Calculated properties

r²SCAN predicts that Cu2In2Pd3 in R-3m, no. 166 (-1% (0001) biaxial strain) has a density of states within about 0.2 eV of the Fermi energy of 0.335 states/eV per atom, a strain-induced change in total energy of 2.776 meV atom⁻¹ and a mean in-plane stress σ_∥ (positive = tensile) of -2.851 GPa.
r²SCAN gives AlCu2GaNi2Ru2 in P4mm, no. 99 a density of states within about 0.2 eV of the Fermi energy of 0.973 states/eV per atom.
r²SCAN gives Co2Fe5Ni in Cmm2, no. 35 (uniaxial strain ∥ [100]: -2%) a density of states within about 0.2 eV of the Fermi energy of 0.677 states/eV per atom, a spin polarization near the Fermi level of -61.15 % and a maximum local spin moment of 2.724 Bohr magnetons.
PBEsol+SOC predicts that CoNiSb2Zr2 in P-4m2, no. 115 (lattice parameters set to Zr2CoNiBi2 values) has a density of states within about 0.2 eV of the Fermi energy of 0.491 states/eV per atom.
HSE predicts that Al5P4Se in R-3m, no. 166 has a density of states within about 0.2 eV of the Fermi energy of 0.108 states/eV per atom.
r²SCAN gives CuNbPtW in Pmm2, no. 25 (at p = 16 GPa) a density of states within about 0.2 eV of the Fermi energy of 0.612 states/eV per atom and an average Fermi velocity of 4.296 10⁵ m/s.
r²SCAN predicts that PtSn4-type IrSn4 (uniaxial strain ∥ [001]: +1%) (remark: doubtful) has a density of states within about 0.2 eV of the Fermi energy of 0.368 states/eV per atom and a strain-induced change in total energy of 0.962 meV atom⁻¹.
r²SCAN gives BaCo2O5Y in P4/mmm, no. 123 (ferromagnetic) a density of states within about 0.2 eV of the Fermi energy of 0.479 states/eV per atom, a spin polarization near the Fermi level of -68.03 % and a maximum local spin moment of 2.409 Bohr magnetons.
DFT-LDA gives CoFeSi in P63/mmc, no. 194 a density of states within about 0.2 eV of the Fermi energy of 1.188 states/eV per atom, a spin polarization near the Fermi level of -37.48 % and a maximum local spin moment of 1.568 Bohr magnetons.
GGA-PBEsol predicts that As2Mo in C2/m, no. 12 has a density of states within about 0.2 eV of the Fermi energy of 0.349 states/eV per atom.
DFT-LDA gives Sc5AsS4 in Immm a density of states within about 0.2 eV of the Fermi energy of 0.478 states/eV per atom.
HSE gives Al2NiRh in Fm-3m, no. 225 a density of states within about 0.2 eV of the Fermi energy of 0.429 states/eV per atom and an average Fermi velocity of 7.708 10⁵ m/s.
EV93 predicts that D019 Ir3Mo (-0.5% (0001) biaxial strain) (remark: doubtful: the average over energy may be far from the value at the Fermi level itself, and can even change the other way) has a density of states within about 0.2 eV of the Fermi energy of 0.601 states/eV per atom.
HSE predicts that Co3Fe5 in Pmm2, no. 25 has a density of states within about 0.2 eV of the Fermi energy of 0.328 states/eV per atom, a spin polarization near the Fermi level of -36.98 % and a maximum local spin moment of 3.188 Bohr magnetons.
OFR2 predicts that AgAu6Pt in I4/mmm, no. 139 (+1.5% (110) biaxial strain) (remark: doubtful) has a density of states within about 0.2 eV of the Fermi energy of 0.308 states/eV per atom.
r²SCAN+rVV10 predicts that HfNbS3Te in P3m1, no. 156 (uniaxial strain ∥ [1-100]: +0.75%) (remark: doubtful) has a density of states within about 0.2 eV of the Fermi energy of 0.502 states/eV per atom.